[r2SCAN with half a core hole] InGaZnO4 in a low-density amorphous state at 4.75 g/cm³, O atom (of a hydroxyl; neighbours Zn at 2.02 Å (which has 4 O), Zn at 2.12 Å (4 O), In at 2.15 Å (5 O); H at 0.978 Å; 0.98 Å from the defect) at interstitial H (charge +1; as a hydroxyl; nearest metals Zn at 2.3 Å, Zn at 2.4 Å, In at 2.6 Å, Zn at 2.7 Å and Ga at 2.9 Å), 1 eV broadening, energy scale calibrated to ZnO's measured peak (remark: such values missed their lab check; a learned potential made the glass): O K-edge absorption onset at a cross section of 0.25 Mb = 533.71 eV, O K-edge XAS centroid (528–548 eV) = 540.23 eV, position of the 1st of 3 absorption peaks at the O K edge = 536.1 eV, photon energy of O K-edge absorption peak 2 of 3 = 539.5 eV, O K-edge XAS peak energy E_peak (3rd of 3) = 545.1 eV
[r2SCAN with a full core hole] amorphous InGaZnO_x (In/Ga/Zn molar ratio 1/3/6), O atom (neighbours Zn at 1.92 Å (which has 4 O), Zn at 1.94 Å (5 O), In at 2.08 Å (5 O)), defect-free, quenched sample 2, 1 eV broadening, energy scale calibrated to ZnO's measured peak (remark: such values missed their lab check; a learned potential made the glass): O K-edge absorption onset at a cross section of 0.25 Mb = 531.46 eV, O K-edge XAS centroid (528–548 eV) = 538.18 eV, position of the 1st of 2 absorption peaks at the O K edge = 535.1 eV, photon energy of O K-edge absorption peak 2 of 2 = 541.1 eV
[r2SCAN with a full core hole] amorphous In-Ga-Zn oxide (In:Ga:Zn = 2:1:2), O atom (neighbours Zn at 1.99 Å (which has 4 O), In at 2.05 Å (4 O), In at 2.12 Å (5 O), Zn at 2.12 Å (4 O); 3.0 Å from the defect) at an O vacancy (charge 0; the missing O was bonded to 1 In, 1 Ga and 1 Zn; nearest metals Ga at 1.6 Å, Zn at 1.6 Å, In at 2.0 Å, In at 3.5 Å and Ga at 3.6 Å), 1 eV broadening, energy scale calibrated to ZnO's measured peak (remark: such values missed their lab check; a learned potential made the glass): O K-edge absorption onset at a cross section of 0.25 Mb = 531.15 eV, O K-edge XAS centroid (528–548 eV) = 538.89 eV, position of the 1st of 2 absorption peaks at the O K edge = 533.6 eV, photon energy of O K-edge absorption peak 2 of 2 = 540.2 eV
[r2SCAN with half a core hole] amorphous InGaZnO_x (In/Ga/Zn molar ratio 1/3/2), O atom (neighbours Zn at 1.89 Å (which has 4 O), In at 2.03 Å (6 O), In at 2.18 Å (5 O)), defect-free, quenched sample 1, 1 eV broadening, energy scale calibrated to ZnO's measured peak (remark: such values missed their lab check; a learned potential made the glass): O K-edge absorption onset at a cross section of 0.25 Mb = 531.29 eV, O K-edge XAS centroid (528–548 eV) = 538.48 eV, position of the 1st of 5 absorption peaks at the O K edge = 533.0 eV, photon energy of O K-edge absorption peak 2 of 5 = 535.1 eV, O K-edge XAS peak energy E_peak (3rd of 5) = 536.7 eV, location of the 4th of 5 maxima in the O K-edge absorption cross-section = 539.4 eV
[LAK with a full core hole on r2SCAN geometries] amorphous InGaZnO_x (In/Ga/Zn molar ratio 10/1/1), O atom (neighbours In at 2.14 Å (which has 6 O), In at 2.17 Å (6 O), In at 2.20 Å (6 O)), defect-free, quenched sample 1, 1 eV broadening, energy scale calibrated to ZnO's measured peak (remark: such values missed their lab check; a learned potential made the glass): O K-edge absorption onset at a cross section of 0.25 Mb = 531.53 eV, O K-edge XAS centroid (528–548 eV) = 537.87 eV, position of the 1st of 3 absorption peaks at the O K edge = 533.2 eV, photon energy of O K-edge absorption peak 2 of 3 = 537.4 eV, O K-edge XAS peak energy E_peak (3rd of 3) = 546.0 eV
[r2SCAN with half a core hole] amorphous InGaZnO_x (In/Ga/Zn molar ratio 3/1/2), O atom (neighbours Ga at 1.87 Å (which has 4 O), Ga at 1.97 Å (5 O), Zn at 2.00 Å (4 O), In at 2.63 Å (6 O)), defect-free, quenched sample 4, 1 eV broadening, energy scale calibrated to ZnO's measured peak (remark: such values missed their lab check; a learned potential made the glass): O K-edge absorption onset at a cross section of 0.25 Mb = 532.55 eV, O K-edge XAS centroid (528–548 eV) = 539.16 eV, position of the 1st of 2 absorption peaks at the O K edge = 535.2 eV, photon energy of O K-edge absorption peak 2 of 2 = 538.3 eV
[LAK with a full core hole on r2SCAN geometries] In-Zn-O in the amorphous phase (In:Zn at. ratio 1:3), O atom (neighbours Zn at 1.87 Å (which has 4 O), Zn at 1.96 Å (4 O), In at 2.03 Å (5 O)), defect-free, quenched sample 3, 1 eV broadening, energy scale calibrated to ZnO's measured peak (remark: such values missed their lab check; a learned potential made the glass): O K-edge absorption onset at a cross section of 0.25 Mb = 530.94 eV, O K-edge XAS centroid (528–548 eV) = 538.60 eV, position of the 1st of 3 absorption peaks at the O K edge = 533.1 eV, photon energy of O K-edge absorption peak 2 of 3 = 536.9 eV, O K-edge XAS peak energy E_peak (3rd of 3) = 545.7 eV
[LAK with a full core hole on r2SCAN geometries] amorphous InGaZnO_x (In/Ga/Zn molar ratio 4/2/3), O atom (neighbours Zn at 1.90 Å (which has 4 O), Zn at 1.92 Å (4 O), Zn at 2.00 Å (4 O), Zn at 2.01 Å (5 O)), defect-free, quenched sample 1, 1 eV broadening, energy scale calibrated to ZnO's measured peak (remark: such values missed their lab check; a learned potential made the glass): O K-edge absorption onset at a cross section of 0.25 Mb = 532.33 eV, O K-edge XAS centroid (528–548 eV) = 538.79 eV, position of the 1st of 3 absorption peaks at the O K edge = 534.5 eV, photon energy of O K-edge absorption peak 2 of 3 = 535.8 eV, O K-edge XAS peak energy E_peak (3rd of 3) = 543.5 eV
[LAK with a full core hole on r2SCAN geometries] amorphous InGaZnO_x (In/Ga/Zn molar ratio 5/1/3), O atom (neighbours Ga at 1.84 Å (which has 4 O), In at 2.19 Å (6 O), In at 2.28 Å (6 O), Zn at 2.35 Å (5 O); 2.68 Å from the defect) at an O vacancy (charge +2; the missing O was bonded to 2 In and 1 Zn; nearest metals Zn at 2.2 Å, In at 2.3 Å, In at 2.7 Å, Zn at 3.2 Å and In at 3.3 Å), 1 eV broadening, energy scale calibrated to ZnO's measured peak (remark: such values missed their lab check; a learned potential made the glass): O K-edge absorption onset at a cross section of 0.25 Mb = 531.95 eV, O K-edge XAS centroid (528–548 eV) = 537.99 eV, position of the 1st of 2 absorption peaks at the O K edge = 534.3 eV, photon energy of O K-edge absorption peak 2 of 2 = 539.1 eV
[r2SCAN with a full core hole] amorphous In-Ga-Zn oxide (In:Ga:Zn = 1:1:4), O atom (neighbours Zn at 1.90 Å (which has 4 O), Zn at 1.95 Å (4 O), Zn at 2.03 Å (4 O), Zn at 2.07 Å (4 O)), defect-free, quenched sample 2, 1 eV broadening, energy scale calibrated to ZnO's measured peak (remark: such values missed their lab check; a learned potential made the glass): O K-edge absorption onset at a cross section of 0.25 Mb = 532.11 eV, O K-edge XAS centroid (528–548 eV) = 539.01 eV, position of the 1st of 3 absorption peaks at the O K edge = 534.9 eV, photon energy of O K-edge absorption peak 2 of 3 = 537.0 eV, O K-edge XAS peak energy E_peak (3rd of 3) = 545.2 eV
[r2SCAN with a full core hole] amorphous InGaZnO_x (In/Ga/Zn molar ratio 1/2/1), O atom (neighbours Ga at 1.83 Å (which has 4 O), In at 2.06 Å (5 O), Zn at 2.19 Å (5 O)), defect-free, quenched sample 2, 1 eV broadening, energy scale calibrated to ZnO's measured peak (remark: such values missed their lab check; a learned potential made the glass): O K-edge absorption onset at a cross section of 0.25 Mb = 531.14 eV, O K-edge XAS centroid (528–548 eV) = 538.42 eV, position of the 1st of 4 absorption peaks at the O K edge = 533.4 eV, photon energy of O K-edge absorption peak 2 of 4 = 536.3 eV, O K-edge XAS peak energy E_peak (3rd of 4) = 538.6 eV, location of the 4th of 4 maxima in the O K-edge absorption cross-section = 542.2 eV
[LAK with a full core hole on r2SCAN geometries] amorphous InGaZnO_x (In/Ga/Zn molar ratio 5/1/6), O atom (neighbours Zn at 1.91 Å (which has 4 O), In at 2.06 Å (5 O), In at 2.20 Å (6 O), Zn at 2.26 Å (5 O)), defect-free, quenched sample 2, 1 eV broadening, energy scale calibrated to ZnO's measured peak (remark: such values missed their lab check; a learned potential made the glass): O K-edge absorption onset at a cross section of 0.25 Mb = 531.28 eV, O K-edge XAS centroid (528–548 eV) = 538.56 eV, position of the 1st of 3 absorption peaks at the O K edge = 534.7 eV, photon energy of O K-edge absorption peak 2 of 3 = 537.8 eV, O K-edge XAS peak energy E_peak (3rd of 3) = 540.7 eV
[r2SCAN with a full core hole] In-Ga-O in the amorphous phase (In:Ga at. ratio 1:1), O atom (neighbours Ga at 1.84 Å (which has 4 O), Ga at 1.84 Å (4 O), In at 2.08 Å (5 O)), defect-free, quenched sample 4, 1 eV broadening, energy scale calibrated to ZnO's measured peak (remark: such values missed their lab check; a learned potential made the glass): O K-edge absorption onset at a cross section of 0.25 Mb = 532.86 eV, O K-edge XAS centroid (528–548 eV) = 538.66 eV, position of the 1st of 2 absorption peaks at the O K edge = 534.8 eV, photon energy of O K-edge absorption peak 2 of 2 = 540.1 eV
[r2SCAN with a full core hole] amorphous In-Ga-Zn oxide (In:Ga:Zn = 2:2:1), O atom (of a hydroxyl; neighbours Ga at 1.86 Å (which has 4 O), Ga at 1.92 Å (6 O); H at 0.996 Å; 1.0 Å from the defect) at interstitial H (charge +1; as a hydroxyl; nearest metals Ga at 2.3 Å, Ga at 2.4 Å, Ga at 2.6 Å, Zn at 2.7 Å and In at 2.7 Å), 1 eV broadening, energy scale calibrated to ZnO's measured peak (remark: such values missed their lab check; a learned potential made the glass): O K-edge absorption onset at a cross section of 0.25 Mb = 534.24 eV, O K-edge XAS centroid (528–548 eV) = 539.89 eV, energy position E_max of the only O K-edge XAS maximum = 538.1 eV
[r2SCAN with a full core hole] amorphous In-Ga-Zn oxide (In:Ga:Zn = 4:1:1), O atom (neighbours Zn at 1.97 Å (which has 4 O), In at 2.17 Å (5 O), In at 2.25 Å (6 O), In at 2.33 Å (6 O)), defect-free, quenched sample 1, 1 eV broadening, energy scale calibrated to ZnO's measured peak (remark: such values missed their lab check; a learned potential made the glass): O K-edge absorption onset at a cross section of 0.25 Mb = 531.40 eV, O K-edge XAS centroid (528–548 eV) = 538.03 eV, position of the 1st of 4 absorption peaks at the O K edge = 533.3 eV, photon energy of O K-edge absorption peak 2 of 4 = 536.2 eV, O K-edge XAS peak energy E_peak (3rd of 4) = 539.7 eV, location of the 4th of 4 maxima in the O K-edge absorption cross-section = 543.2 eV
[r2SCAN with half a core hole] In-Ga-O in the amorphous phase (In:Ga at. ratio 3:1), O atom (neighbours Ga at 1.85 Å (which has 4 O), In at 2.12 Å (4 O), In at 2.17 Å (6 O)), defect-free, quenched sample 2, 1 eV broadening, energy scale calibrated to ZnO's measured peak (remark: such values missed their lab check; a learned potential made the glass): O K-edge absorption onset at a cross section of 0.25 Mb = 531.87 eV, O K-edge XAS centroid (528–548 eV) = 538.22 eV, position of the 1st of 4 absorption peaks at the O K edge = 533.6 eV, photon energy of O K-edge absorption peak 2 of 4 = 535.8 eV, O K-edge XAS peak energy E_peak (3rd of 4) = 537.5 eV, location of the 4th of 4 maxima in the O K-edge absorption cross-section = 539.9 eV